Computed values

crystal	space group	system	method	remark	result
Co₃Si(101̄1) surface	P6₃/mmc	terminated by 2 Co over CoSi	DFT (r2SCAN)	-	tensile surface stress τ averaged over in-plane directions 1.9 N/m
SbO₂F	Cc	O-site vacancy, site 4a at 0.07 0.08 0.75	r²SCAN with HSE06 band edges	further charges may be stable	no-phonon line energy for hole trapping by the defect in charge state 0 1.85 eV; lattice relaxation energy for hole capture by the 0 charge state 1.20 eV; mean phonon energy Eph for capture of a hole by the 0 charge state 26 meV; Huang–Rhys factor (lower bound) for hole capture in the 0 charge state 46.7; classical barrier height Eb for nonradiative h⁺ capture at q = 0 0.09 eV; luminescence band maximum for radiative capture of a hole by the defect with charge 0 0.64 eV
rutile SnO₂	-	Al incorporated on the Sn sublattice neighboring Ta incorporated on the Sn sublattice	hybrid DFT (HSE06)	-	Eb (Fermi energy at the valence band edge, > 0 is attractive) -0.14 eV; Eb (Fermi energy at mid-gap, > 0 is attractive) 0.50 eV; Eb (Fermi energy at the conduction band edge, > 0 is attractive) 0.50 eV; Eb (neutral defects, > 0 is attractive) 2.59 eV
Sb₃O₄Cl(210) surface	P2/c	terminated by SbOCl over Sb, from the bulk band edges	hybrid DFT (HSE06)	-	ionisation energy 6.69 eV
CaRhSn₂(100) surface	Cmcm	terminated by CaRhSn₂ over CaRhSn₂	DFT (r2SCAN)	-	workfunction 4.01 eV
SiTe3	Pnma	(001) surface, ending in 2 Te (out of SiTe3) over SiTe (out of SiTe3) and SiTe3	r²SCAN+rVV10	-	outward displacement of the outermost Te atoms relative to the slab centre 0.51 Å
double perovskite Ca₂ScSbO₆(001) surface	-	terminated by 2 O over ScSb, from the bulk band edges	DFT (r2SCAN)	-	ionisation energy 6.57 eV
Ag₆W₃O₈(TeO₃)₄	C2/c	Te-on-Ag antisite, site 8f at 0.11 0.15 0.7	r²SCAN with HSE06 band edges	-	(+3/+1) CTL above the VBM 1.64 eV; (+3/+1) CTL below the CBM 2.25 eV; (+1/−1) CTL above the VBM 2.05 eV; (+1/−1) CTL below the CBM 1.84 eV
ferroelectric orthorhombic HfO₂	-	O self-interstitial	hybrid DFT (HSE06)	-	metastable (+1/0) CTL above the VBM 0.78 eV; metastable (+1/0) CTL below the CBM 5.31 eV; metastable (0/−1) CTL above the VBM 2.90 eV; metastable (0/−1) CTL below the CBM 3.19 eV; metastable (−1/−2) CTL above the VBM 1.82 eV; metastable (−1/−2) CTL below the CBM 4.27 eV
LiAuF₄	C2/c	Li-site vacancy	r²SCAN with HSE06 band edges	further charges may be stable	unpaired-electron count n_unp at a net charge of 0 1; unpaired-electron count n_unp at a net charge of -1 0.00
Lu(SeO₃)F	P2₁/m	interstitial H, in the growth that favours it most	r²SCAN with HSE06 band edges	-	defect formation energy at the valence band maximum (q = +1) -1.37 eV; defect formation energy at the valence band maximum (q = 0) 1.41 eV; defect formation energy at the valence band maximum (q = -1) 4.57 eV
antiperovskite Fe₃RhN(110) surface	-	terminated by a half-occupied layer of Fe over FeRhN	DFT (r2SCAN)	-	specific surface energy 2.20 J m⁻²
Ta₅N₆	P6₃/mcm	dilute Nb incorporated on the Ta sublattice	DFT (r2SCAN)	with a chemical potential of -1.7 eV for the replaced atom	solution energy E_sol (elemental solute reference) -1.77 eV
monoclinic Ba₂BiTaO₆	-	(Bi_Ta + Ta_Bi) defect complex, charge: 0	DFT (r2SCAN)	-	E_f (close antisite pair) 0.82 eV
RbSn2Br5	I4/mcm	(101) surface, ending in half a plane of Br over Br and Sn, from the bulk band edges	r²SCAN+rVV10	-	ionisation energy 6.39 eV
ordered MgSe₀.₂S₀.₈	I4/mmm	N incorporated on the Se sublattice, in the growth that favours it most	r²SCAN with HSE06 band edges	further charges may be stable	formation energy for EF in the middle of the band gap 0.90 eV
PbAl₂O₄(100) surface	Ama2	terminated by a half-occupied layer of PbO over AlO, from the bulk band edges	hybrid DFT (HSE06)	-	EA 2.34 eV
Ba₃MgO(110) surface	Pm3̄m	terminated by a half-occupied layer of BaMgO over 2 Ba	r²SCAN+rVV10	-	tensile surface stress τ averaged over in-plane directions -0.1 N/m
BaMg₅Ag₂(011) surface	Immm	terminated by a half-occupied layer of Ba over Mg	DFT (r2SCAN)	-	workfunction 2.69 eV
ordered Mn₂Ga₀.₅Al₀.₅	P1̄	neutral Al-site vacancy, Al-rich	DFT (r2SCAN)	-	E_form 1.82 eV
Rb₃BAs₂(111̄) surface	C2/c	terminated by Rb over As, from the bulk band edges	hybrid DFT (HSE06)	-	EA 1.08 eV
fluorite CaF₂	-	La incorporated on the Ca sublattice neighboring La incorporated on the Ca sublattice	hybrid DFT (HSE06)	-	Eb (Fermi level at the host's own trapped hole's level, > 0 is attractive) -0.56 eV; Eb (Fermi energy at mid-gap, > 0 is attractive) -0.56 eV; Eb (neutral defects, > 0 is attractive) 1.02 eV
Sc2Zr3C4	C2/m	(101) surface, ending in Sc2Zr3C4 over Sc2Zr3C4	DFT (r2SCAN)	-	workfunction 3.54 eV
MgO	Fm-3m	F on O's site next to N on O's site	PBE0	F_O–N_O(+4) may not be converged	(+4/+2) CTL above the VBM 0.46 eV